DFT results

According to r²SCAN, Sc2Al (space group I4/mcm) has a magnetic moment per atom of 0.42 μ_B/atom.

According to r²SCAN, Sr<sub>8</sub>Ni (space group P-6m2) has a magnetic moment per atom of 0.00 μ_B/atom.

According to r²SCAN, Ag<sub>2</sub>BiCu<sub>2</sub>Pd<sub>2</sub>O<sub>8</sub> (space group Fmmm) has a magnetic moment per atom of 0.16 μ_B/atom.

According to r2SCAN+U, RbNa<sub>2</sub>NiF<sub>6</sub> (space group P-1) (remark: the magnetic order is undecided) has a magnetic moment per atom of 0.10 μ_B/atom.

At the r²SCAN level, NiRu<sub>2</sub>B<sub>2</sub> (space group P4/mbm) shows a magnetic moment per atom of 0.00 μ_B/atom.

At the r²SCAN level, BaGeN<sub>2</sub> (space group I-42d) shows a magnetic moment per atom of 0.00 μ_B/atom.

According to GGA-PBE, Li<sub>4</sub>MgSi (space group P6/mmm) has a magnetic moment per atom of 0.00 μ_B/atom.

At the r²SCAN level, Zr4Ag3 (space group I4/mmm) shows a magnetic moment per atom of 0.00 μ_B/atom.

At the r2SCAN+U level, Al2VO4(AsO4) (space group C2) shows a magnetic moment per atom of 0.00 μ_B/atom.

At the r2SCAN+U level, CsFe(SeO<sub>4</sub>)<sub>2</sub> (space group P-3m1) shows a magnetic moment per atom of 0.00 μ_B/atom.

At the r2SCAN+rVV10 level, SnS (space group R-3m) shows a magnetic moment per atom of 0.00 μ_B/atom.

According to HSEsol, NaNbSe<sub>2</sub> (space group P6<sub>3</sub>/mmc) has a magnetic moment per atom of 0.00 μ_B/atom.

At the r2SCAN+D4 level, Hg<sub>9</sub>O<sub>8</sub>F<sub>2</sub> (space group P-1) shows a magnetic moment per atom of 0.00 μ_B/atom.

According to r²SCAN, BaNi2Al9 (space group P6/mmm) has a magnetic moment per atom of 0.00 μ_B/atom.

At the r²SCAN level, HgNi<sub>2</sub>SbTe<sub>2</sub> (space group P6<sub>3</sub>/mmc) shows a magnetic moment per atom of 0.00 μ_B/atom.

Experimentally, LiNi0.5Mn1.5O4 (alloy, spinel) has a saturation moment per atom of 0.469 μB (4.2 K). At the GGA-PBE level, Li<sub>2</sub>NiMn<sub>3</sub>O<sub>8</sub> (space group R-3m) shows a magnetic moment per atom of 0.50 μ_B/atom.